[DFT-PBEsol] AuPdIn2 (No. 156): density of states N(E) averaged over approximately EF ± 0.2 eV = 0.399 states/eV per atom
[DFT-PBEsol] AgCu2AsSe4 (No. 121): density of states N(E) averaged over approximately EF ± 0.2 eV = 0.202 states/eV per atom, Voigt–Reuss–Hill shear modulus = 19.96 GPa, Hill-averaged Young's modulus = 54.49 GPa, second-order elastic constant C11 = 85.67 GPa, second-order elastic constant C12 = 62.79 GPa, second-order elastic constant C13 = 58.26 GPa
[rev-vdW-DF2] alpha-CTa2 (P-3m1): density of states N(E) averaged over approximately EF ± 0.2 eV = 0.238 states/eV per atom, mean Fermi speed = 4.612 10⁵ m/s
[LDA (VWN)] SrCaRu2O6 (No. 123), on the lattice of SrCaSn2O6: density of states N(E) averaged over approximately EF ± 0.2 eV = 0.605 states/eV per atom, spin polarisation near the Fermi level = 11.90 %, maximum local spin moment = 1.150 μB
[DFT-r2SCAN] TaIr2 (No. 65): density of states N(E) averaged over approximately EF ± 0.2 eV = 0.434 states/eV per atom
[SCAN] TiNi4In3 (No. 139): density of states N(E) averaged over approximately EF ± 0.2 eV = 0.404 states/eV per atom
[TPSS] Pd3In2 (No. 164): density of states N(E) averaged over approximately EF ± 0.2 eV = 0.479 states/eV per atom
[BEEF-vdW] Mn2Ir (No. 12), at 9 GPa: density of states N(E) averaged over approximately EF ± 0.2 eV = 0.999 states/eV per atom